- TaAu2 (P6/mmm), (11-22) surface: r²SCAN surface energy σ 1.73 J m-2
- Pb2TeO5(310) surface (C2/c, monoclinic): r²SCAN+rVV10 (remark: perhaps lowered by a distortion) surface energy σ 0.68 J m-2
- Ti9O2N4(11-21) surface (P-3c1, trigonal): r²SCAN surface energy σ 2.47 J m-2
- Cu-In compound Cu3In (P63/mmc, hexagonal), (0001) face: r²SCAN surface energy σ 1.18 J m-2
- TlCu4S3 (P4/mmm), (102) surface: r²SCAN surface energy σ 0.26 J m-2
- C6O3N6(010) surface (P21, monoclinic): r²SCAN+D4 surface energy σ 0.14 J m-2
- Mn-Ga compound MnGa2 (P4/mmm, tetragonal), (100) face: r²SCAN surface energy σ 1.17 J m-2
- wurtzite-derived Mg2SbN3(001) surface (Cmc21, orthorhombic): r²SCAN (remark: may be polar) surface energy σ 1.68 J m-2
- PbSb2O6-type calcium metaantimonate(0001) surface (P-31m, trigonal): r²SCAN surface energy σ 0.92 J m-2
- L10-ordered MnIr(110) surface: r²SCAN surface energy σ 2.80 J m-2
- SrMn2F6 (strontium manganese fluoride) (Pnma, orthorhombic), (010) face: r²SCAN+U surface energy σ 0.65 J m-2
- yttrium oxytelluride(001) surface (I4/mmm, tetragonal): r²SCAN surface energy σ 0.70 J m-2